Relaxed structures from a DFT study of Bi on P's site at the In core of the 30° Shockley partial in InP (F-43m)

They can include metastable forms and reference structures, such as a clean host or a free molecule. Learned potentials proposed many of the starting structures, and made any amorphous part.

The defect in the dipole's cell (BiIn288P287, charge -2), relaxed in r2SCAN:
576
Lattice="22.3452 -20.4671 0.9988 21.172 20.4671 -0.9253 0 0 16.707" pbc="T T T"
P 13.018 9.766 -0.388
In 27.546 7.225 -0.255
P 27.513 9.78 -0.255
In 15.441 10.625 -0.268
In 29.909 10.643 -0.338
P 17.897 6.384 -0.226
P 25.142 6.376 -0.196
In 20.314 7.226 -0.192
P 20.287 9.781 -0.204
In 22.699 10.628 -0.2
P 15.474 13.187 -0.239
P 22.704 13.184 -0.157
In 17.899 14.035 -0.162
In 25.108 14.038 -0.194
In 25.214 3.821 -0.138
P 25.139 16.592 -0.106
In 15.856 0.436 0.033
In 22.933 0.414 0.019
P 18.006 16.592 -0.042
In 20.419 17.47 -0.037
P 13.52 -0.485 0.14
In 27.954 -2.976 0.245
In 13.548 -3.037 0.294
P 32.98 -3.735 0.408
In 11.179 -6.567 0.488
In 32.949 -6.319 0.487
P 11.227 -4.053 0.498
P 8.74 -7.285 0.624
In 6.355 -3.004 0.746
In 35.424 -2.912 0.87
P 6.398 -0.443 0.882
In 4.067 0.471 1.001
P 42.979 -0.438 1.112
In 40.587 0.427 1.183
P 4.408 3.006 1.247
P 35.63 -0.379 1.283
In 6.863 3.833 1.308
P 6.924 6.392 1.419
In 35.926 3.894 1.53
P 9.975 -0.64 1.648
P 35.968 6.443 1.563
In 9.365 7.208 1.616
P 11.893 2.918 1.719
P 33.521 3.131 1.69
In 31.146 7.287 1.704
P 31.131 9.832 1.733
In 11.8 10.671 1.667
In 14.305 3.814 1.847
P 14.25 6.371 1.769
P 28.757 6.404 1.832
P 16.66 9.781 1.83
In 26.312 10.631 1.84
In 28.814 3.849 1.896
P 21.526 6.376 1.903
In 16.671 7.223 1.854
In 23.935 7.225 1.892
P 23.906 9.78 1.884
In 19.079 10.628 1.886
P 19.1 13.186 1.929
P 26.309 13.185 1.879
In 21.513 14.042 1.943
P 31.261 -0.446 1.971
P 19.184 2.973 1.953
P 26.421 2.977 1.956
In 21.594 3.821 1.966
P 21.586 16.6 2.046
In 23.993 17.47 2.012
P 24.164 -0.439 2.107
In 12.247 0.408 2.145
In 19.342 0.424 2.13
In 26.561 0.423 2.069
P 16.946 -0.434 2.182
P 19.537 -17.479 2.306
In 21.943 -16.617 2.255
P 22.009 -14.059 2.338
In 24.426 -13.209 2.342
In 21.991 -6.394 2.338
P 21.912 -3.84 2.262
P 29.223 -3.831 2.35
In 17.097 -2.985 2.295
In 24.32 -2.99 2.271
In 33.509 0.664 2.33
In 17.201 -13.193 2.402
P 17.201 -10.64 2.428
P 24.447 -10.649 2.371
In 19.609 -9.795 2.377
In 26.869 -9.804 2.414
P 19.581 -7.241 2.357
P 26.856 -7.244 2.381
In 14.753 -6.409 2.448
P 14.707 -3.855 2.407
In 31.647 -2.946 2.411
In 29.278 -6.389 2.456
In 9.969 -3.102 2.486
P 31.73 -10.681 2.559
In 12.376 -9.82 2.569
P 12.358 -7.272 2.612
P 34.169 -7.219 2.601
In 7.537 -6.436 2.721
In 36.602 -6.397 2.834
P 7.567 -3.887 2.783
In 7.832 0.429 2.815
P 36.668 -3.836 2.935
In 39.116 -3.007 3.031
P 2.984 -0.437 3.11
P 39.375 -0.456 3.246
In 0.597 0.438 3.172
In 36.983 0.376 3.36
P 8.136 2.931 3.379
P 37.099 2.961 3.578
In 10.595 3.723 3.749
P 10.587 6.31 3.725
In 34.772 7.271 3.669
In 32.376 3.988 3.806
P 32.343 6.516 3.797
In 13.004 7.21 3.834
P 13.012 9.785 3.772
In 29.927 10.658 3.834
In 27.548 7.253 3.918
P 27.522 9.804 3.921
In 15.435 10.637 3.906
P 15.46 13.202 3.935
P 15.531 2.96 3.97
P 30.029 2.977 3.96
In 17.953 3.813 4.027
In 25.209 3.829 4.035
P 17.892 6.37 3.953
P 25.149 6.385 3.979
In 20.309 7.218 3.988
P 20.293 9.776 3.973
In 22.704 10.631 3.978
P 22.723 13.19 4.018
In 17.886 14.041 4.016
In 25.13 14.051 3.983
In 30.113 0.396 4.092
P 22.81 2.973 4.062
P 17.953 16.6 4.124
P 25.207 16.611 4.067
In 20.374 17.465 4.135
P 20.574 -0.439 4.205
P 27.723 -0.445 4.188
In 15.659 0.416 4.233
In 22.963 0.422 4.183
P 23.135 -17.471 4.342
In 25.556 -16.61 4.344
In 20.702 -2.99 4.342
In 18.319 -16.628 4.401
P 25.632 -14.052 4.435
In 20.798 -13.209 4.431
P 23.205 -7.244 4.433
In 18.375 -6.399 4.449
P 18.307 -3.846 4.378
P 25.551 -3.844 4.37
In 27.97 -2.99 4.409
P 13.223 -0.442 4.367
P 18.39 -14.066 4.476
In 28.059 -13.207 4.499
P 20.813 -10.65 4.462
P 28.093 -10.643 4.514
In 16.001 -9.802 4.528
In 23.228 -9.801 4.456
P 15.974 -7.252 4.52
In 25.624 -6.4 4.458
P 33.001 -3.729 4.528
In 13.479 -2.989 4.474
P 13.601 -10.655 4.625
In 30.523 -9.792 4.626
P 30.534 -7.216 4.563
In 11.115 -6.359 4.673
In 32.958 -6.313 4.659
P 11.062 -3.771 4.694
P 8.735 -7.258 4.8
In 6.447 -2.999 4.914
In 35.464 -2.97 5.037
P 6.744 -0.441 5.007
In 4.304 0.43 5.143
In 33.59 0.655 5.128
P 42.886 -0.442 5.298
In 40.496 0.428 5.38
P 4.449 2.985 5.414
P 35.837 -0.467 5.491
In 6.889 3.818 5.463
P 6.936 6.382 5.583
In 35.951 3.895 5.682
P 35.977 6.443 5.744
In 9.37 7.207 5.783
In 11.799 10.673 5.837
P 11.844 2.878 5.922
P 33.563 3.105 5.863
P 14.239 6.347 5.938
In 31.139 7.298 5.904
P 31.128 9.84 5.916
In 14.275 3.782 6.033
In 28.802 3.853 6.016
P 28.751 6.408 5.997
In 16.66 7.213 6.027
P 16.657 9.775 5.997
In 26.31 10.625 6.022
P 19.19 2.972 6.128
P 26.411 2.977 6.125
In 21.599 3.82 6.144
P 21.527 6.375 6.081
In 23.937 7.222 6.069
P 23.904 9.777 6.064
In 19.077 10.623 6.057
P 19.104 13.182 6.093
P 26.302 13.177 6.065
In 21.517 14.042 6.11
P 31.456 -0.371 6.165
P 21.597 16.6 6.191
In 24.001 17.48 6.16
P 16.966 -0.442 6.281
P 24.135 -0.443 6.293
In 19.357 0.423 6.268
In 26.522 0.423 6.257
In 21.923 -16.615 6.432
P 21.905 -3.843 6.441
In 24.31 -2.994 6.434
P 19.513 -17.48 6.48
P 22.001 -14.057 6.514
In 24.417 -13.199 6.519
P 24.446 -10.641 6.546
P 19.579 -7.241 6.542
In 21.989 -6.397 6.518
P 14.707 -3.862 6.536
P 29.248 -3.808 6.515
In 17.096 -2.992 6.455
In 31.675 -2.901 6.523
In 17.207 -13.191 6.577
P 17.203 -10.639 6.612
In 19.61 -9.796 6.556
In 26.871 -9.796 6.594
P 26.864 -7.234 6.556
In 14.758 -6.414 6.606
In 29.288 -6.371 6.628
In 12.097 0.392 6.562
P 31.731 -10.683 6.732
In 12.374 -9.823 6.705
P 12.359 -7.277 6.701
P 34.164 -7.218 6.778
In 7.531 -6.451 6.911
In 9.932 -3.097 6.921
In 36.598 -6.402 7.024
P 7.535 -3.906 7.006
P 36.649 -3.842 7.147
In 39.091 -2.994 7.217
P 3.012 -0.425 7.194
In 7.688 0.447 7.237
In 0.618 0.438 7.281
P 39.312 -0.44 7.47
In 36.919 0.454 7.61
P 8.091 2.965 7.579
P 9.934 -0.632 7.753
P 37.099 3.009 7.765
In 34.76 7.285 7.841
In 10.566 3.738 7.939
P 10.577 6.318 7.903
P 13.021 9.763 7.928
In 32.366 3.901 7.957
P 32.353 6.456 7.964
In 13.004 7.195 8.002
In 29.91 10.642 8.017
P 15.559 2.968 8.144
P 29.984 3.038 8.114
P 17.897 6.385 8.127
In 27.547 7.223 8.101
P 27.514 9.778 8.101
In 15.44 10.628 8.078
P 15.474 13.191 8.108
In 30.143 0.5 8.166
P 22.811 2.967 8.243
In 17.968 3.832 8.2
In 25.215 3.821 8.216
P 25.142 6.375 8.159
In 20.314 7.226 8.164
P 20.287 9.781 8.151
In 22.699 10.628 8.155
P 22.704 13.184 8.197
In 17.899 14.037 8.183
In 25.108 14.038 8.161
P 25.139 16.592 8.246
P 27.765 -0.427 8.324
P 18.008 16.595 8.261
In 20.421 17.47 8.294
P 20.532 -0.435 8.391
In 15.857 0.436 8.389
In 22.934 0.414 8.373
P 23.14 -17.473 8.503
In 25.563 -16.614 8.5
P 25.532 -3.844 8.532
In 20.695 -2.986 8.521
In 27.936 -2.978 8.545
P 13.52 -0.485 8.494
In 18.33 -16.619 8.585
P 25.633 -14.056 8.599
In 20.8 -13.207 8.611
P 20.816 -10.65 8.64
In 23.229 -9.801 8.634
P 23.21 -7.245 8.609
In 18.362 -6.393 8.627
In 25.627 -6.4 8.632
P 18.291 -3.837 8.558
P 32.979 -3.732 8.648
In 13.549 -3.037 8.649
P 18.392 -14.059 8.655
In 28.063 -13.222 8.666
P 28.093 -10.655 8.688
In 15.985 -9.797 8.705
P 15.955 -7.242 8.7
P 30.529 -7.227 8.735
P 13.574 -10.628 8.801
In 30.522 -9.804 8.803
In 11.179 -6.567 8.843
In 32.946 -6.318 8.837
P 11.227 -4.053 8.854
P 8.74 -7.285 8.979
In 6.355 -3.004 9.099
In 35.418 -2.918 9.226
P 6.399 -0.443 9.234
In 4.066 0.469 9.352
P 42.973 -0.438 9.457
In 40.58 0.427 9.524
P 35.627 -0.386 9.649
P 4.407 3.003 9.6
In 6.862 3.828 9.661
P 6.922 6.385 9.771
In 35.923 3.894 9.87
P 35.967 6.444 9.913
P 9.975 -0.641 10.002
P 33.522 3.122 10.049
In 9.363 7.199 9.968
In 11.813 10.63 9.996
P 11.892 2.918 10.072
P 14.247 6.374 10.115
In 31.147 7.285 10.06
P 31.132 9.83 10.088
In 14.303 3.816 10.198
In 28.821 3.834 10.243
P 28.761 6.392 10.183
In 16.668 7.224 10.205
In 23.935 7.224 10.248
P 16.656 9.783 10.179
P 23.905 9.78 10.24
In 19.075 10.632 10.238
In 26.312 10.629 10.196
P 26.307 13.184 10.234
P 31.22 -0.36 10.288
P 19.186 2.973 10.308
P 26.425 2.973 10.308
In 21.596 3.821 10.322
P 21.526 6.376 10.258
P 19.097 13.191 10.279
In 21.511 14.045 10.294
In 26.569 0.419 10.414
P 21.579 16.603 10.389
In 23.988 17.47 10.361
In 31.493 -2.862 10.504
P 16.948 -0.433 10.537
P 24.17 -0.441 10.458
In 12.247 0.409 10.499
In 19.345 0.424 10.486
In 21.94 -16.619 10.605
P 21.92 -3.84 10.613
In 24.33 -2.992 10.619
P 19.534 -17.48 10.653
P 22.006 -14.061 10.69
In 24.422 -13.213 10.694
P 24.441 -10.653 10.723
In 19.609 -9.795 10.729
P 26.85 -7.25 10.733
P 19.582 -7.24 10.71
In 21.993 -6.394 10.691
P 29.145 -3.845 10.662
In 17.1 -2.984 10.651
In 33.507 0.65 10.692
In 17.2 -13.193 10.753
P 17.201 -10.64 10.781
In 26.863 -9.811 10.766
In 14.754 -6.409 10.802
In 29.277 -6.404 10.801
P 14.709 -3.854 10.762
In 9.967 -3.102 10.84
P 31.729 -10.693 10.911
In 12.376 -9.82 10.923
P 34.189 -7.272 10.922
P 12.358 -7.272 10.966
In 7.536 -6.436 11.075
P 7.564 -3.887 11.138
In 36.608 -6.401 11.189
In 7.83 0.426 11.168
P 36.735 -3.837 11.262
In 39.168 -3.011 11.352
P 2.981 -0.438 11.461
In 0.594 0.435 11.52
P 39.388 -0.456 11.595
In 37.009 0.408 11.696
P 8.134 2.927 11.733
P 37.107 2.984 11.92
In 34.774 7.268 12.022
In 10.594 3.72 12.103
P 10.586 6.305 12.079
P 13.01 9.775 12.127
In 32.381 3.983 12.165
P 32.346 6.512 12.152
In 13.004 7.202 12.188
In 29.926 10.657 12.187
P 15.528 2.965 12.324
P 30.031 2.98 12.319
P 17.889 6.372 12.306
P 25.151 6.38 12.332
In 20.306 7.221 12.341
In 27.553 7.243 12.271
P 20.288 9.78 12.326
P 27.524 9.797 12.275
In 15.432 10.63 12.259
In 22.701 10.633 12.331
P 15.466 13.196 12.287
In 25.127 14.052 12.337
P 22.815 2.97 12.416
In 17.952 3.815 12.38
In 25.215 3.824 12.389
P 22.718 13.193 12.372
In 17.89 14.046 12.37
P 25.198 16.612 12.421
P 27.722 -0.443 12.544
In 22.972 0.419 12.539
In 30.109 0.401 12.47
P 17.963 16.604 12.477
In 20.382 17.464 12.488
P 20.581 -0.44 12.559
In 15.658 0.42 12.587
P 23.129 -17.475 12.693
In 25.55 -16.618 12.696
P 18.315 -3.845 12.732
P 25.554 -3.845 12.725
In 20.713 -2.991 12.697
P 13.223 -0.441 12.72
In 18.328 -16.619 12.75
P 18.392 -14.059 12.828
P 25.622 -14.063 12.788
In 20.8 -13.206 12.784
P 20.813 -10.648 12.816
In 23.227 -9.8 12.809
P 23.206 -7.243 12.786
In 18.377 -6.398 12.802
In 25.626 -6.401 12.812
Bi 33.034 -3.677 12.807
In 13.479 -2.988 12.828
In 27.972 -2.983 12.767
In 28.048 -13.227 12.852
P 28.071 -10.668 12.867
In 16.002 -9.802 12.882
P 15.976 -7.252 12.873
P 30.498 -7.271 12.917
P 13.602 -10.657 12.979
In 30.498 -9.835 12.98
In 32.957 -6.514 13.017
In 11.115 -6.359 13.027
P 11.062 -3.771 13.048
P 8.734 -7.258 13.154
In 6.441 -2.999 13.268
In 35.725 -2.892 13.428
P 6.741 -0.442 13.361
In 4.3 0.428 13.496
In 33.592 0.624 13.495
P 42.893 -0.443 13.651
In 40.506 0.431 13.732
P 4.445 2.982 13.768
In 6.886 3.813 13.818
P 35.898 -0.392 13.855
P 6.933 6.375 13.937
In 35.954 3.891 14.036
P 35.978 6.441 14.098
In 9.367 7.198 14.139
P 33.569 3.089 14.216
In 11.808 10.632 14.214
P 11.843 2.88 14.277
P 14.234 6.352 14.299
In 31.139 7.298 14.256
P 31.129 9.84 14.268
In 14.273 3.786 14.389
In 28.808 3.844 14.384
P 21.527 6.375 14.432
P 28.754 6.401 14.354
In 16.658 7.213 14.382
In 23.937 7.222 14.42
P 16.653 9.775 14.354
P 23.903 9.777 14.415
In 19.073 10.626 14.412
In 26.31 10.624 14.372
P 26.301 13.176 14.417
P 19.191 2.973 14.48
P 26.415 2.974 14.483
In 21.6 3.82 14.496
P 19.101 13.185 14.451
In 21.515 14.044 14.466
In 23.995 17.479 14.519
P 16.967 -0.441 14.633
P 31.439 -0.336 14.565
In 19.359 0.423 14.62
In 26.531 0.42 14.624
P 21.588 16.603 14.556
P 24.144 -0.445 14.651
P 19.514 -17.476 14.832
In 21.924 -16.615 14.786
P 21.917 -3.842 14.799
In 17.098 -2.991 14.807
In 24.327 -2.995 14.799
P 22.001 -14.057 14.868
In 17.208 -13.191 14.931
In 24.416 -13.2 14.874
P 24.443 -10.642 14.901
In 19.611 -9.795 14.91
In 26.867 -9.798 14.948
P 19.581 -7.24 14.895
P 26.863 -7.236 14.912
In 21.992 -6.396 14.872
P 14.708 -3.862 14.888
P 29.205 -3.812 14.9
In 12.096 0.393 14.915
P 17.204 -10.638 14.966
In 14.758 -6.414 14.959
In 29.291 -6.377 14.989
P 31.729 -10.695 15.088
In 12.376 -9.825 15.059
P 12.36 -7.278 15.054
In 31.59 -2.849 15.062
P 34.179 -7.27 15.165
In 7.53 -6.451 15.264
In 9.93 -3.097 15.274
In 36.606 -6.416 15.375
P 7.533 -3.906 15.358
P 36.725 -3.857 15.553
In 39.147 -2.995 15.602
P 3.012 -0.426 15.55
In 0.618 0.438 15.638
In 7.686 0.446 15.592
P 39.338 -0.438 15.831
P 8.091 2.965 15.935
In 36.96 0.487 15.986
P 9.933 -0.631 16.106
P 37.111 3.035 16.128
In 34.762 7.282 16.196
In 10.565 3.738 16.295
In 32.368 3.903 16.303
P 10.577 6.318 16.261
P 32.354 6.457 16.315
In 13.002 7.197 16.371
P 15.559 2.968 16.497
P 29.988 3.039 16.492
In 30.151 0.499 16.584
P 22.81 2.967 16.595
In 17.968 3.832 16.552
P 20.531 -0.435 16.743
P 27.772 -0.427 16.699
P 23.139 -17.473 16.858
In 18.343 -16.608 16.943
In 25.562 -16.613 16.855
P 18.291 -3.837 16.91
P 25.545 -3.839 16.909
In 20.695 -2.986 16.873
P 18.398 -14.051 17.011
P 25.633 -14.056 16.953
In 20.805 -13.202 16.966
In 28.063 -13.221 17.019
P 28.093 -10.654 17.041
P 20.819 -10.645 16.994
In 23.232 -9.798 16.989
P 23.212 -7.241 16.964
In 18.362 -6.393 16.98
In 25.63 -6.396 16.988
In 15.986 -9.797 17.059
P 15.955 -7.242 17.053
P 30.529 -7.224 17.096
P 13.575 -10.63 17.155
In 30.521 -9.801 17.155
